Calculated properties

Ba2BiSbO6 in R-3 by HISS → calculated energy gap 3.56 eV